1. O8Si2SnTi in I-4m2: DFT (PBEsol) calculated lowest direct bandgap 2.973 eV